Simulation summary

Formula, Symmetry, Case, Functional, Remark, Result
"MgZnO₂, Pmc2₁ phase, with 6.25% of Mg replaced by Mo (1.3 × 10^21 cm^-3)", -, "ordered alloy, periodic array of neutral dopants, at the undoped r2SCAN lattice, site symmetry 1, no spin-orbit coupling", r2SCAN meta-GGA, "the same calculation in HSE06 missed its lab check; another form is close in energy, and other methods may prefer it", optical effective mass along a (undoped host with as many electrons in rigid bands) 0.496 m_e; optical effective mass along b (undoped host with as many electrons in rigid bands) 0.516 m_e; optical effective mass along c (undoped host with as many electrons in rigid bands) 0.505 m_e
amorphous In-Zn oxide (In:Zn = 2:1), -, "O atom (bonded to 3 In; 3.13 Å from the defect) at interstitial H (charge +1; as a hydroxyl; nearest metals Zn at 2.3 Å, In at 2.6 Å, In at 2.7 Å, In at 2.8 Å and In at 3.0 Å)", HSE06 on r2SCAN geometries, such values missed their lab check; a learned potential made the glass, quadrupole coupling C_Q of ¹⁷O 5.22 MHz
amorphous Ta2O5, -, "reaction Ta-O + HBr → Ta-Br + H-O of one molecule with one Ta-O bond, lowest found in a search over such bonds", r2SCAN+rVV10, "barely checked against measurements; a learned potential made the glass; probably about 0.2 eV too low, to judge by coupled cluster on molecules; the search is unsure in glasses with a metal; the molecule may have easier ways to react; the attacked bond doesn't fully break", transition-state energy (relative to the free gas and the empty glass) 0.60 eV
"non-polar orthorhombic (Pbcn) HfO2 with Y on 6.25% of the cation sites and compensating vacancies on 1.56% of the O sites, with the dopants filling adjacent cation planes in turn, normal to the polar phase's c axis", -, "supercell of Hf₃₀Y₂O₆₃, σ_ij = 0 for all components", HSE06 on r2SCAN+rVV10 geometries, not checked against measurements, energy relative to the polar Pca21 phase 20.6 meV per formula unit
β-Ga₂O₃, -, "Zn–Ge complex (Zn_Ga–Ge_Ga), charge +1, spin 1/2, on the Ga site with 4 O at a mean 1.84 Å and the Ga site with 4 O at a mean 1.84 Å, about C1 symmetry, nucleus: Ga with 6 O at 1.93 to 2.07 Å, 2.03 Å from the atom with the most spin", r2SCAN on HSE06 geometries, the isotropic part lacks core polarization; in a test radical the isotropic part was over 25% off the all-electron value, isotropic ⁶⁹Ga hyperfine coupling a -48.5 MHz; axial ⁶⁹Ga hyperfine coupling b (A∥ = a + 2b) -0.42 MHz
"Ge(100)-(2×1), with one SH and one H on each dimer, and every SH on the same side of the row", -, "etch step (*Ge)2(*GeH)Ge(SH) + H2O(g) + H2O(g) → (*Ge)(*GeH)Ge(OH)(SH) + *GeH + H2O(g) (H2O breaking the Ge-Ge back bond, with a second H2O as the proton's relay), at a site where one Ge atom starts bonded to S at 2.26, Ge at 2.45, Ge at 2.46, Ge at 2.50 Å, 1.28 nm² cell", r2SCAN+rVV10, -, zero-point correction to the activation barrier (from the adsorbed state) -0.15 eV; zero-point correction to the transition-state energy (relative to the separated reactants) 0.03 eV; zero-point correction to the co-adsorption energy of both molecules before reaction 0.18 eV; zero-point correction to the reaction energy (from the separated reactants to the separated products) -0.01 eV
reaction Ni(CO)4* → Ni(CO)3* + CO* on Ni-terminated δ-Ni2Si(100) (axes b < a < c) precovered with 2.9 N(CH3)2 per nm², -, surface cell area 1.05 nm², harmonic transition-state theory on r2SCAN+rVV10//rev-vdW-DF2, "the same calculation in rev-vdW-DF2 missed its lab check on clean surfaces' barriers; may include the slab's own magnetism; the layer rearranges into a higher form than its reference, and a lower one may exist; the saddle is mainly another motion than the bond's breaking; may be too fast, as any rise to the separated fragments isn't counted", "log10 of the reaction probability per collision from the gas (300 °C, if the layer doesn't block it) 0.0"
CoSi, P2₁3, "unsupported 1.75-nm-thick nanosheet with (100) faces, made, 32 atomic layers, Co/Si termination on both surfaces, each cut 0.87 Å above the next Co/Si layer, ordered F adlayer on the top surface at 5.2 atoms/nm², T = 300 K, transport along the higher-conductance in-plane <100> direction", PBEsol on rescaled r2SCAN geometries, not checked against measurements; functionals differ widely on its moments, ballistic conductance per width 4.85 G₀/nm; ballistic conductance per cross-sectional area 0.214 ×10¹⁵ S/m²; ratio to the bulk's ballistic conductance per area 2.83; ratio to the bulk's conductivity (at the same constant relaxation time) 2.01; ratio to the clean film's ballistic conductance (along the same crystal direction) 0.851